Simulation summary

Pm-3m BaSnO3(110) on top of F-43m GaAs(110) by r2SCAN+rVV10 with HSE06 band edges -> barrier height for holes going from the film to the substrate -3.37 eV, barrier height for electrons going from the substrate to the film -2.09 eV
P41212 SiO2(100) on I23 Bi12SiO20(110) by r2SCAN+rVV10 with HSE06 band edges -> barrier height for holes going from the film to the substrate -1.90 eV, barrier height for electrons going from the substrate to the film 2.29 eV
TiTaC (space group Imma) by r2SCAN -> mass density 9.92 g/cm³, formation energy ΔEcp relative to the most competing phases 90 meV per atom, cohesive energy per atom 7.40 eV atom⁻¹, N(EF) 0.64 per eV per atom
I-42d SiO2(100) covered by R-3c Al2O3(01-12), lattice match 2 by r2SCAN+rVV10 -> shortest interatomic distance across the interface 1.58 angstrom
P63/mmc V2AlC(0001) covered by P42/mnm IrO2(100) by r2SCAN+rVV10 -> interface separation energy 5.69 J/m², shortest interatomic distance across the interface 1.85 angstrom, junction contact potential 1.21 eV
P-3m1 MgI2(0001) covered by I4/mmm In(101) by r2SCAN+rVV10 (remark: this method failed a lab check: work of separation) -> interface separation energy 0.245 J/m²
Pnma NiGe(101) on P4/nmm LaOF(101) by r2SCAN+rVV10 (remark: this method failed a lab check: work of separation) -> interface separation energy 1.02 J/m²
P63/mmc Co(10-10) covered by Fm-3m Pt(111), lattice match 2 by r2SCAN+rVV10 -> interface separation energy 4.82 J/m², shortest interatomic distance across the interface 2.48 angstrom, junction contact potential 1.03 eV